Calculated properties

CaY2Ge4O12 in Cmme, (010) surface
functional: DFT-r2SCAN
remark: may be polar
surface energy γ: 1.4 J/m2

Mo$_{2}$Si(001) in No. 140
functional: DFT-r2SCAN
surface energy γ: 2.9 J/m2

Zn5In2Te8 in C2, (140) surface
functional: r2SCAN+rVV10
surface energy γ: 0.5 J/m2

P$_{2}$Se$_{5}$(10$\bar{2}$) in No. 14
functional: r2SCAN+rVV10
surface energy γ: 0.2 J/m2

Ba$_{3}$Al$_{3}$Si$_{2}$(010) in No. 63
functional: DFT-r2SCAN
surface energy γ: 0.6 J/m2

SbTeSe$_{3}$(010) in No. 2
functional: r2SCAN+rVV10
surface energy γ: 0.3 J/m2

YRhGe$_{2}$(111) in No. 63
functional: DFT-r2SCAN
surface energy γ: 1.2 J/m2

Zn(OH)Cl(10$\bar{1}$0) in No. 186
functional: r2SCAN+rVV10
surface energy γ: 0.4 J/m2

CdS(11$\bar{2}$1) in No. 186
functional: DFT-r2SCAN
surface energy γ: 0.5 J/m2

Sc2Co3Ga5 in Ibam, (010) surface
functional: DFT-r2SCAN
surface energy γ: 1.6 J/m2

Ca$_{2}$N(0001) in No. 166
functional: r2SCAN+rVV10
surface energy γ: 0.6 J/m2

Bi$_{2}$NiMnO$_{6}$(11$\bar{1}$) in No. 14
functional: DFT-r2SCAN
surface energy γ: 1.0 J/m2